First-principles data

W2Si (133) surface (Fddd) by r2SCAN+rVV10 -> work function Φ 4.48 eV
AgMn3Cl8 (001) surface (C2/m) by r2SCAN+rVV10 -> work function Φ 6.82 eV
ZnAlPS (R3m) by Boltzmann equation in r2SCAN -> ratio of coherence conductivity κc to total lattice thermal conductivity κL at 300 K (BTE with the r2SCAN functional) 0.00 %, r2SCAN Boltzmann-transport lattice thermal conductivity anisotropy (highest/lowest direction) at 300 K 1.17, r2SCAN BTE phonon thermal conductivity κph in the direction of poorest heat conduction at 300 K 19.44 W/(m·K), average frequency-normalised phonon linewidth at 300 K (Boltzmann transport, r2SCAN) 0.90 %, r²SCAN-calculated mean κph at 300 K 21.6 W/(m·K)
YMn4In4Al4 (I4/mmm) by r²SCAN -> largest atomic magnetic moment 3.54 Bohr magnetons, Js 0.65 T, absolute spin polarisation at the Fermi level 33 %, min(E_non-FM) − EFM 20 meV per magnetic atom
La2Au3In5 (Cmc21) by linear response in PBEsol -> electron-phonon coupling parameter λel-ph 0.46
double perovskite strontium aluminum tantalate (210) surface (Fm-3m) by r²SCAN -> surface energy per unit area 1.58 J m-2
K2NaInSb2 (Cmce) by HSE06 -> phonon thermal conductivity in the direction of highest conductivity at 300 K from HSE06 Boltzmann transport calculations 1.49 W/(m·K)
ordered Hg0.2Cd0.8Te (11-26) surface (R3m) by r²SCAN (remark: perhaps lowered by a distortion) -> surface energy per unit area 0.36 J m-2
LaTaN3 (C2/m) by DD-r2SCANH with spin-orbit coupling -> theoretical Eg 1.92 eV
HfIrCu (Cmcm) by r²SCAN -> electrical resistivity at 300 K 23.3 μΩ-cm
BeCdSn2P4 (I-4) by r2SCAN+rVV10 -> atomic volume 22.3 A^3/atom
YS2 (yttrium disulfide) (Immm) by HSE06 -> theoretical Eg (direct) 2.15 eV
rhombohedral antimony tritelluride by Meep, on r2SCAN+rVV10 with the gap of HSE06 -> WGP extinction ratio at 193 nm 11.0 dB, WGP transmittance at 193 nm 24 %
ordered ZnSn0.5Ge0.5N2 (Pmn21), temperature: 300, mass of: Ge, mass: 28.1 by Boltzmann equation in the hybrid HSE06, with Ge's mass set to 28.1 -> off-diagonal share of the phonon thermal conductivity at 300 K in an HSE06 BTE calculation with the mass of one atomic species changed 0.34 %, four-phonon scattering fraction for heat-carrying phonons at 300 K (BTE, HSE06, one element's mass changed) 3.7 %, MFP above which phonons carry half of the heat at 300 K (HSE06 Boltzmann transport, mass of one element altered) 480.2 nm, lattice thermal conductivity along the a axis at 300 K from the Boltzmann transport equation using HSE06, with the mass of one element altered 47.87 W/(m·K), lattice thermal conductivity along the b axis at 300 K from the Boltzmann transport equation in HSE06 with the atomic mass of one element changed 40.80 W/(m·K), HSE06 phonon thermal conductivity in the c direction at 300 K from the Boltzmann transport equation with the mass of one atomic species changed 47.53 W/(m·K)
Cs2Th2S5 (Cmce) by r²SCAN -> ε∞ 5.39
Cr4SnS8 (F-43m) by r2SCAN, Reuss's bound at 300 K -> r2SCAN-calculated K_Reuss at 300 K 58.2 GPa